* Cu2 Sn1 Sr1 (R$\bar{3}$m): r2SCAN real permittivity ε′ at 633 nm -9.0, ε$_{2}$ at 633 nm 14
* Ag1 Ca2 Sr1 (P4/mmm): r2SCAN heat of formation -0.12 eV/atom
* TiPt5As (P4/mmm): r2SCAN calculated band-gap energy 0.00 eV
* Mo1 O12 Sb4 (I4/mmm): r²SCAN+U principal component of the electric field gradient at the molybdenum site -3.24 ×10²¹ V/m², Mo-site field-gradient asymmetry parameter 0.00, Mo quadrupolar coupling constant C$_{Q}$ (absolute value) 1.72 MHz, Mo NQR frequency ν$_{NQR}$ (highest line) 0.517 MHz, principal component of the electric field gradient at the antimony site -13.8 ×10²¹ V/m², Sb-site field-gradient asymmetry parameter 0.71
* LiMoO2(AsO4) (P21): r2SCAN energy spacing of the two uppermost valence bands 0.03 eV
* Al4 Co1 Nd1 (Pmma): r2SCAN heat of formation -0.51 eV/atom
* Ni2FeAsO6 (R3): r²SCAN+U dE_g/dP 1.4 meV/GPa, calculated dE_g/d ln V -0.30 eV, calculated direct-gap volume deformation potential a$_{V}$ -0.28 eV, log-log slope of magnetic moment versus volume 0.06, bulk modulus 206 GPa
* Nb5VW2 (I4/mmm): r2SCAN DOS(E$_{F}$) 1.05 per eV per atom
* AcCoH6 (R-3m): r2SCAN energy above the hull (EAH) 0.0 meV/atom, cohesive energy E$_{c}$ 3.27 eV/atom, mass density 6.54 g/cm3, E$_{form}$ (SOC) -0.489 eV/atom
* Pt7Sn3 (C2/m): r2SCAN real permittivity ε′ at 633 nm 1.8, ε$_{2}$ at 633 nm 35
* C2 La6 N1 O3 (C2/m): r2SCAN imaginary dielectric function ε$_{2}$ (interband only) at 0.5 eV 1.5, imaginary dielectric function ε$_{2}$ (interband only) at 0.75 eV 0.66, imaginary dielectric function ε$_{2}$ (interband only) at 1 eV 3.1, imaginary dielectric function ε$_{2}$ (interband only) at 1.25 eV 4.5, imaginary dielectric function ε$_{2}$ (interband only) at 1.5 eV 4.8, imaginary dielectric function ε$_{2}$ (interband only) at 2 eV 3.9
* Ba1 Se4 Sn1 Sr1 (Ama2): r²SCAN+rVV10 calculated smallest valence-to-conduction band separation at the same k-point 2.39 eV, calculated band-gap energy (incl. SOC) 2.27 eV
* Rh5IrZn6 (Cmmm): r2SCAN electron occupation of the 4d subshell per rhodium atom 8.7, occupied Rh 4d band centre relative to E$_{F}$ -1.92 eV, electron occupation of the 5d subshell per iridium atom 8.5, occupied Ir 5d band centre relative to E$_{F}$ -2.18 eV, electron occupation of the 3d subshell per zinc atom 10, occupied Zn 3d band centre relative to E$_{F}$ -6.70 eV
* Ag1 As1 Be1 O4 (I$\bar{4}$): r2SCAN minimum beryllium–oxygen bond distance d$_{min}$ 1.63 Å, minimum arsenic–oxygen bond distance d$_{min}$ 1.69 Å, minimum silver–oxygen bond distance d$_{min}$ 2.38 Å
* PtSc6S4 (Cmcm): r2SCAN width of the energy range where the principal components of Re ε differ in sign 0.00 eV, average imaginary part of the interband relative permittivity (800–2500 nm) 34
* Cs2 Hf1 S4 Zn1 (Fddd): r²SCAN+rVV10 electron occupation of the 5p subshell per cesium atom 6.0, occupied Cs 5p band center relative to the valence band maximum -7.39 eV, electron occupation of the 3d subshell per zinc atom 10, occupied Zn 3d band center relative to the valence band maximum -5.81 eV, electron occupation of the 5d subshell per hafnium atom 2.9, electron occupation of the 3p subshell per sulfur atom 4.9